Formula; System; Method; Remark; Result
amorphous SiO2 with 4.1 OH per nm²; etch step (*O)3SiF + MeOH(g) → (*O)2SiF(OCH3) + *OH (MeOH breaking the Si-O back bond), at the Si that starts bonded to F at 1.58, O at 1.60, O at 1.61 and O at 1.63 Å, whose 1.63 Å bond breaks, 1.45 nm² cell; HSE06-D3(BJ)//r2SCAN+rVV10 with a CCSD(T) cluster correction; "r2SCAN+rVV10 missed its lab check on barriers; one patch of a glass that a learned potential made; one site of one small amorphous model; the reference surface relaxed to a lower form; the surface is metastable, as it has a lower form"; "activation energy from the adsorbed state 1.59 eV; TS energy relative to isolated reactants 0.97 eV; reverse activation barrier 2.09 eV"
Si(111) with a full layer of H, one on each top Si atom; etch step (*Si)3SiH + HF(g) → (*Si)3SiF + H2(g) (HF replacing H), cell area 1.15 nm²; r2SCAN+rVV10; this method missed its lab check on barriers; "activation energy from the adsorbed state 1.33 eV; transition state energy with respect to the separated reactants 1.19 eV; reverse reaction barrier with the products still adsorbed 2.24 eV"